Sc3RhNi2SiGe2 (space group Amm2) / DFT-r2SCAN / mean density of states in a window of roughly ±0.4 eV centred on E_F: 0.483 states/eV per atom / mixing energy relative to Sc3RhNi2Ge3 and Sc3RhNi2Si3 in the Amm2 structure: -23.48 meV per atom
zirconium tungsten titanium carbide (Zr2WTi2C5) (space group R3m) / DFT-r2SCAN / mean density of states in a window of roughly ±0.4 eV centred on E_F: 0.235 states/eV per atom
4Hb-TaS2, Cl incorporated on the S sublattice (Cl_S) (site 1 of 2), substitution level 1/24 / DFT-r2SCAN / mean density of states in a window of roughly ±0.4 eV centred on E_F: 0.534 states/eV per atom
intermetallic Ca3YPt4 (space group I4/mmm), neutral Ca vacancy (V_Ca) (8-fold site), calculated in a cell of 32 atoms / r2SCAN+SOC / mean density of states in a window of roughly ±0.4 eV centred on E_F: 0.297 states/eV per atom
SrFeGa4 (space group Pmma) / DFT-HSE06 / mean density of states in a window of roughly ±0.4 eV centred on E_F: 0.297 states/eV per atom / DOS spin polarization near E_F: -19.66 % / largest atomic spin magnetic moment: 2.567 μ_B
Sc3Te2Se2 (space group P-1), Y substituting for Sc (next to 3 Se and 3 Te), 1 in 12 / DFT-PBEsol / mean density of states in a window of roughly ±0.4 eV centred on E_F: 0.336 states/eV per atom
B20 NiSi (space group P213), In substituting for Si, 1 in 16 / HSE03 (remark: doubtful: the average over energy may be far from the value at the Fermi level itself, and can even change the other way) / mean density of states in a window of roughly ±0.4 eV centred on E_F: 0.259 states/eV per atom
intermetallic Ir3Cu (space group P4/mmm), Rh incorporated on the Ir sublattice (Rh_Ir) (next to 12 Ir), 16.7% Rh-doped / DFT-HSE06 / mean density of states in a window of roughly ±0.4 eV centred on E_F: 0.644 states/eV per atom
hafnium tantalum vanadium carbide (HfTaVC2) (space group R3m), neutral Ta on the Hf site (Ta_Hf), calculated in a cell of 35 atoms / HSE12 / mean density of states in a window of roughly ±0.4 eV centred on E_F: 0.174 states/eV per atom
Pt2CuAl (space group Pmmm), neutral Pt vacancy, 32-atom cell / HSE03 / mean density of states in a window of roughly ±0.4 eV centred on E_F: 0.212 states/eV per atom
Pd3In (space group Pm-3m), Co substituting for Pd, 1 in 24 / DFT-HSE06 / mean density of states in a window of roughly ±0.4 eV centred on E_F: 0.362 states/eV per atom / DOS spin polarization near E_F: -4.58 % / total magnetic moment per cell: 3.073 μ_B / largest atomic spin magnetic moment: 2.610 μ_B
ordered MgHfSb0.25As0.75 (space group Amm2) / optB88-vdW / mean density of states in a window of roughly ±0.4 eV centred on E_F: 0.418 states/eV per atom
intermetallic La2Pt3NiAl4 (space group P-4m2), neutral Pt self-interstitial (Pt_i), calculated in a cell of 30 atoms / r2SCAN+rVV10 / mean density of states in a window of roughly ±0.4 eV centred on E_F: 0.624 states/eV per atom
Cu3GeTe4 (space group I-42m) / DFT-PBEsol / mean density of states in a window of roughly ±0.4 eV centred on E_F: 0.409 states/eV per atom
Hf4C2SbTe (space group P-6m2), B substituting for C, 1 in 8 / DFT-r2SCAN / mean density of states in a window of roughly ±0.4 eV centred on E_F: 0.337 states/eV per atom
intermetallic Nb2Pd9Bi (space group P4/mmm) / r2SCAN-L / mean density of states in a window of roughly ±0.4 eV centred on E_F: 0.733 states/eV per atom